Computed values

- PdAg (P-6m2), (11-20) surface, 7.0 Å film: BLYP (remark: doubtful: it includes the strain energy of another functional's geometry) surface energy 0.75 J/m2
- cinnabar-type CdTe (P3121), Mo substituting for Cd, 1 in 12: HSE06 (remark: doubtful) calculated widest gap near the Fermi level 0.373 eV; vs lab value: undoped CdTe (F-43m): band gap = 1.45 eV (298 K)